{"compound": "TaWGe2Si2", "space_group": "Cmmm", "method": "r2SCAN", "unit-cell edge length a [Å]": 4.671, "unit cell dimension b [Å]": 8.124, "c-axis length [Å]": 4.658, "calculated density [g/cm3]": 10.64, "mean nearest-neighbour (NN) spacing [Å]": 2.667}